* LiLa<sub>2</sub>TcO<sub>6</sub> (space group P2<sub>1</sub>/c): DFT (r2SCAN) electron mass (along c) 1.9 m_e, electron mass (normal to the bc plane) 5.2 m_e, electron mass (along b) 8.0 m_e
* Ag<sub>2</sub>InGaTe<sub>2</sub>Se<sub>2</sub> (space group C2): r2SCAN with spin–orbit coupling r2SCAN gap with the coupling 0.54 eV
* PbInVCl<sub>6</sub> (space group P312): r2SCAN+U+rVV10 field gradient Vzz (V) 7.26 ×10²¹ V/m², field gradient's asymmetry (V) 0.00, quadrupole coupling size (V) 9.12 MHz, highest NQR line (V) 1.96 MHz, field gradient Vzz (Cl) -8.06 ×10²¹ V/m², field gradient's asymmetry (Cl) 0.87
* Pd<sub>5</sub>Au<sub>4</sub>Zn (space group P4/mmm): DFT (r2SCAN) mean Bader basin volume (Pd) 15.4 Å³, mean Bader basin volume (Au) 17.4 Å³, mean Bader basin volume (Zn) 10.6 Å³
* IrPtZn<sub>6</sub> (space group Pmm2): DFT (r2SCAN) volume 13.9 Å³/atom
* CsRbPb<sub>2</sub>Sb<sub>2</sub> (space group P3m1): r2SCAN shifted to the HSE06 gap with spin–orbit coupling refractive index at 589 nm (across c) 3.96, refractive index at 589 nm (along c) 2.98
* CsGa3I8 (space group C2/m): r2SCAN+rVV10 band centre from the valence band top (filled shells, I 5p) -1.88 eV
* BaSrPtO<sub>4</sub> (space group I4mm): DFT (r2SCAN) states at Fermi level with spin-orbit coupling 0.10 per eV per atom